First-principles data

Compound  Space group  System  Theory  Remark  Result
Hf2Zr2TiN5  R-3m  -0.5% biaxial strain parallel to (0001)  PBEsol  -  strain normal to the (0001) plane 0.407 %
MgZn2S3  P3m1  biaxially strained by +3% in the (0001) plane, cell otherwise fixed  PET-OMAD-S+D3(BJ) (machine-learned potential)  -  lowest optical phonon at the zone centre (negative if imaginary) 61.35 cm⁻¹
AuCuO2  R-3m  -  MACE-MPA-0 (machine-learned potential)  -  energy of formation -0.2 eV per atom
TiRuNi2Si8  P2/m  at a pressure of 4 GPa  r2SCAN  -  volume 14 Å³ per atom
TiWAlC  P-6m2  P-6m2 atomic arrangement with 0% mixed pairs  r2SCAN  doubtful: it includes the strain energy of another functional's geometry  energy relative to the P-3m1 order 17.89 meV/atom
Li2HgI4  P-42m  -  PET-OMAD-S (machine-learned potential)  -  energy of formation -0.9 eV per atom
L12 MnNi3  -  -2.25% biaxial strain parallel to (001)  MEAM (force field)  -  energy relative to the unstrained cell 8.109 meV/atom; mean in-plane stress, positive in tension -5.321 GPa
Cr2SbTe  P-6m2  +2.4% biaxial strain parallel to (0001)  r2SCAN  -  density of states within about 0.2 eV of the Fermi level 0.301 states/eV per atom; mean Fermi velocity 4.703 10⁵ m/s; spin polarisation near the Fermi level 91.66 %; largest spin moment on one atom 3.697 μB; energy relative to the unstrained cell 9.760 meV/atom; mean in-plane stress, positive in tension 2.865 GPa